Computed values

At the RPBE//rev-vdW-DF2 level, SiH2OH adsorbed on Ru(10-11) (remark: the same calculation in rev-vdW-DF2 missed its lab check; some starts fell apart, so it may be short-lived) shows a formation energy (gas-phase references: H<sub>2</sub>O, SiH<sub>4</sub>, H<sub>2</sub>) of -2.61 eV.
At the r2SCAN+rVV10 level, wurtzite GaN alloyed with Zn and Zr at 16.7% and 16.7% of the cation sites, respectively ((0001)-oriented film at 0% biaxial strain, single Ga<sub>32</sub>Zn<sub>8</sub>Zr<sub>8</sub>N<sub>48</sub> special quasirandom structure, monodomain) (remark: this method missed its lab check) shows an out-of-plane d<sub>33</sub>,f of a substrate-clamped film of 6.62 pm/V.